Simulation summary

Crystal	Case	Functional	Remark	Isotropic Si-29 hyperfine coupling of the atom with the most spin (charge state -3) [MHz]
germanium vacancy close to the interface between SiO2 and Si0.5Ge0.5(001) strained to the Si lattice constant	9.1 angstroms inside the Si0.5Ge0.5 from interface 2, at a site with 2 Ge and 2 Si bonds	HSE06	one site in one model; this method missed its lab check	-370.0